When Hf on Ga's site with added H near the interface of amorphous Al2O3 on β-Ga2O3(-201) (2.3 Å into the β-Ga2O3 from interface 1) is calculated with HSE06 (remark: one site in one model; its depth differs with its charge; not checked against measurements), the passivation reaction energy (negative if exothermic) exchanging atoms with H2 molecules (Fermi level at mid-gap of β-Ga2O3) is -0.89 eV.